DFT results

[RPBE] W diffusion along the Σ7(321)[-111] STGB in fcc Ir (remark: the same calculation in r2SCAN missed its lab check): activation energy for migration of the W–vacancy pair on Ir sites along [-111] = 1.50 eV, activation energy for migration of the W–vacancy pair on Ir sites along [1-45] = 1.50 eV